HLE16 predicts that 3R-CuInO2 (+4.5% shear strain between [1-100] and [11-20]) (remark: doubtful) has a harmonic average of the effective mass of holes over crystal directions of 3.140 mₑ.
GLLB-SC gives Se1 Te2 Zn3 (space group C222, No. 21) (remark: doubtful) a harmonic average of the effective mass of holes over crystal directions of 0.352 mₑ.
DFT (PBEsol) gives Ba1 Cl1 O1 (space group C2/m, No. 12) (remark: doubtful) a harmonic average of the effective mass of holes over crystal directions of 6.551 mₑ.
r2SCAN+rVV10 gives ordered Al0.75Ga0.25SF (space group P3m1, No. 156) a harmonic average of the effective mass of holes over crystal directions of 2.021 mₑ.
DFT (PBEsol) predicts that ordered Sn0.0625Ge0.125Si0.8125 (space group P-42m, No. 111) (remark: doubtful: the gap is so narrow that the bands may be inverted) has a harmonic average of the effective mass of holes over crystal directions of 0.186 mₑ.
TM gives BaCrO4 (space group I41/a) (-1.5% uniaxial strain along [100], other dimensions held) (remark: doubtful) a harmonic average of the effective mass of holes over crystal directions of 2.331 mₑ.
DFT (LDA) gives LaSF (space group P4/nmm) (+0.5% biaxial strain in the (001) plane) a harmonic average of the effective mass of holes over crystal directions of 1.107 mₑ, a strain-induced change in total energy of 0.482 meV atom⁻¹ and a mean in-plane stress σ_∥ (positive = tensile) of 0.819 GPa.
HSE06+D3 gives ordered Ta0.5Nb0.5I3Br (space group C2, No. 5) (remark: doubtful) a harmonic average of the effective mass of holes over crystal directions of 0.727 mₑ.